Simulation summary

DFT (r2SCAN) run on Y3Sc3In2 (space group Pmmm, orthorhombic) finished: volume = 26 A^3/atom
DFT (r2SCAN) run on Pr2WC2 (space group P4_2/mnm, tetragonal) finished: D(E_F) = 0.52 per eV per atom
DFT (r2SCAN) run on SrMg2Pt2 (space group I4/mmm, tetragonal) finished: shortest Pt–Pt distance = 2.65 Å, nearest-neighbour bond length d(Mg–Pt) = 2.69 Å, nearest-neighbour bond length d(Sr–Pt) = 3.30 Å
r²SCAN+rVV10 run on C22H13ClN2 (space group P-1, triclinic) finished: electron density-of-states effective mass = 5.2 mₑ, effective DOS N_c (T = 300 K) = 3e+20 cm^-3, E_CB2 − E_CB1 = 0.18 eV, hole effective mass m_p* = 3.2 mₑ, density-of-states mass m_d* for holes = 4.9 mₑ, effective density of states for holes at room temperature = 2.7e+20 cm^-3
DFT (r2SCAN) run on SrCu2Zn9 (space group I4_1/amd, tetragonal) finished: ΔE_f = -0.2 eV per atom
r²SCAN+U run on Li2TlCrF8 (space group Cmmm) finished: electron effective mass along [100] = 0.57 mₑ, effective electron mass in the c direction = 0.86 mₑ, electron effective mass along b = 1.4 mₑ
DFT (r2SCAN) run on CuAg4Au4 (space group I4/mmm, tetragonal) finished: interband ε_2 at 3 eV = 5.1, interband ε_2 at 5 eV = 4.5
DFT (r2SCAN) run on ZrPt2 (space group Pnma, orthorhombic) finished: nearest-neighbour bond length d(Zr–Pt) = 2.79 Å